First-principles data

When the (110) surface of Ta3NbC4 (P4/mmm) (9.0 Å film) is calculated with GGA-PBE, the density of states within about 0.2 eV of the Fermi energy is 0.364 states/eV per atom.